DFT results

Calculations on the surface reaction cyclo[C(C(CH3)2)CH(O)CHC(CH2)CHCH](a) → cyclo[C(C(CH2)(CH3))CH(O)CHC(CH2)CHCH](a) + H(a) on the Ru(0001) facet with rev-vdW-DF2 (remark: this method missed its lab check; the top lies below the separated reactants or products) yield a reaction barrier measured from the adsorbed reactant of -0.02 eV.